First-principles data

crystal, symmetry, theory, E_form [eV atom⁻¹]
ScIrSn, "P-62m, #189", r2SCAN, -0.86
rubidium copper trichloride, "I4/mcm, #140", r²SCAN+rVV10, -1.45